{"formula": "reaction Ir(CH2CHCHCH2)(Cp)* → Ir(CH2CHCCH2)(Cp)* + H* on Ir(211) precovered with 7.7 CO per nm²", "case": "surface cell area 1.82 nm²", "xc": "harmonic transition-state theory on RPBE//rev-vdW-DF2", "remark": "may be too fast, as any rise to the separated fragments isn't counted", "log10 of the reactive uptake coefficient at 300 °C, excluding site blocking by the layer": -17.7}
{"formula": "MoI4* → MoI3* + I* on Mo(110) precovered with 3.6 C2H5/nm²", "case": "surface cell area 1.12 nm²", "xc": "harmonic transition-state theory on r2SCAN+rVV10//rev-vdW-DF2", "remark": "the same calculation in rev-vdW-DF2 missed its lab check on clean surfaces' barriers; the barrier may be too high, as the path starts above the reactants' lowest state; the saddle has no imaginary mode on a rigid slab; the layer rearranges into a higher form than its reference, and a lower one may exist; may be too fast, as any rise to the separated fragments isn't counted", "log10 of the reactive uptake coefficient at 300 °C, excluding site blocking by the layer": 0.0}